Co1 Ga2 Zr6 in P-62m, #189
functional: DFT-r2SCAN
remark: the magnetic order is undecided
net magnetization: 0.14 μ_B/atom